Σ33 (225)[1-10] symmetric tilt grain boundary in fcc Rh by r²SCAN (remark: a lower structure may exist) => minimum Rh–Rh separation 2.43 angstrom